{"formula": "Si5GeSn4", "sg": "R3m", "case": "under 2 GPa pressure", "xc": "optB86b-vdW", "density of states within about 0.2 eV of the Fermi level [states/eV per atom]": 0.027}